{"compound": "O3 on aminated monoclinic HfO2(001) bearing 3.8 nm⁻² bridging NH2 and 3.8 nm⁻² bridging OH", "system": "coverage 0.95 per nm², intact", "method": "r2SCAN+rVV10", "remark": "the surface is metastable, as it has a lower form; at best metastable, as a reacted form is lower in r2SCAN+rVV10; a bond of the surface opens", "net Bader charge on the adsorbate [e]": -0.89, "vacuum level shift on adsorption [eV]": 0.54}
{"compound": "amorphous multicomponent oxide with In, Ga and Zn cations in a mole ratio of 1:1:4", "system": "Zn atom (bonded to 4 O; 3.80 Å from the defect) at an O vacancy (charge 0; the missing O was bonded to 4 Zn; nearest metals Zn at 1.7 Å, Zn at 1.9 Å, Zn at 1.9 Å, Zn at 3.0 Å and In at 3.4 Å)", "method": "r2SCAN", "remark": "such values missed their lab check; a learned potential made the glass", "quadrupole coupling C_Q of ⁶⁷Zn [MHz]": -22.1, "field-gradient asymmetry η": 0.56}
{"compound": "polar orthorhombic (Pca21) HfO2 with Sn on 3.12% of the cation sites", "system": "stress-free, one quasi-random Hf31SnO64 cell, uniform polarization reversal through the tetragonal structure", "method": "r2SCAN+rVV10", "remark": "this method missed its lab check; real films switch at far lower fields", "intrinsic coercive field from the path's steepest slope (forward) [MV/cm]": 18.3, "intrinsic coercive field from the path's steepest slope (backward) [MV/cm]": 20.1}
{"compound": "Rh_Ni in NiSi(111) (Ni/Si-terminated, site depth 4.0 Å)", "system": "axes b < a < c", "method": "r2SCAN+rVV10 on rescaled rev-vdW-DF2 geometries", "remark": "the same calculation in rev-vdW-DF2 missed its lab check on pure metals", "substitution energy (Rh taken from solid Rh, Ni returned to ferromagnetic solid Ni) [eV]": -0.52}
{"compound": "interstitially incorporated Zn in amorphous WN", "system": "relaxed from the largest voids, mean over sites", "method": "RPBE on r2SCAN geometries", "remark": "not checked against measurements; a learned potential made the glass; the glass settled further at some sites", "solution energy (against bulk Zn) [eV]": 1.26}
{"compound": "the gas-phase reaction GeH3Me → GeH3 + Me", "method": "a collision-limit estimate on PBE0-D3(BJ)", "remark": "not checked against measurements", "log10 of an upper bound on the high-pressure rate constant in s⁻¹ (200 °C)": -17.1, "log10 of an upper bound on the high-pressure rate constant in s⁻¹ (300 °C)": -11.0, "log10 of an upper bound on the high-pressure rate constant in s⁻¹ (400 °C)": -6.7}
{"compound": "diamond cubic Si", "space_group": "Fd-3m", "system": "C on a lattice site neighboring Pt on a lattice site (C(Si)–Pt(Si)), charge -1, spin 1/2, about Cs symmetry, nucleus: Si with 1 Pt at 2.34 Å and 3 Si at 2.36 to 2.41 Å, 2.34 Å from the atom with the most spin, mean of 2 alike", "method": "DD-PBE0 on HSE06 geometries", "remark": "rough, as it's sensitive to the k-mesh; the isotropic part lacks core polarization", "isotropic ²⁹Si hyperfine coupling a [MHz]": -20.7, "axial ²⁹Si hyperfine coupling b (A∥ = a + 2b) [MHz]": -3.73}
{"compound": "Sc/1H-NbS2 monolayer with one upper-face S monovacancy (one Sc atom, no substrate)", "method": "rev-vdW-DF2", "remark": "the same calculation in r2SCAN+rVV10 missed its lab check; a site away from the opening is lower", "binding energy (at its deepest site, against the free atom, positive if bound) [eV]": 6.14, "energy relative to bulk Sc (at its deepest site) [eV]": -2.02, "energy relative to an adatom on the pristine sheet (at its deepest site) [eV]": 0.75}
{"compound": "GeFI2 + F channel of gas-phase GeF2I2 dissociation", "method": "PBE0-D3(BJ)//ωB97X-D3(BJ)", "remark": "not checked against measurements", "bond dissociation energy at 0 K [eV]": 4.76}
{"compound": "phosphorus substituted for silicon at the (011) twin boundary in C54-structured TiSi2", "system": "one solute atom per 1.13 nm², with a the shortest axis and c the longest", "method": "RPBE", "remark": "not checked against measurements; the fracture surfaces are metastable", "Rice-Wang change in the work of separation per solute atom (negative if embrittling) (solute left where the cleavage finds it) [eV]": -0.50}
{"compound": "isolated neutral Zn–Tl atom pair", "system": "lowest electronic state found, head-on collision, by centre-of-mass energy", "method": "scalar-relativistic PBE0", "remark": "not checked against measurements; lacks spin-orbit coupling, which matters here", "distance of closest approach (at 1 eV) [Å]": 2.174, "distance of closest approach (at 3 eV) [Å]": 1.966, "distance of closest approach (at 10 eV) [Å]": 1.694, "distance of closest approach (at 30 eV) [Å]": 1.436, "distance of closest approach (at 100 eV) [Å]": 1.158}
{"compound": "the gas-phase ion-pair formation e⁻ + MoH(CO)3 → Mo(CO)3⁺ + H⁻ + e⁻", "method": "B2GP-PLYP-D3(BJ)//ωB97X-D3(BJ)", "remark": "not checked against measurements", "thermochemical threshold energy at 0 K [eV]": 9.25}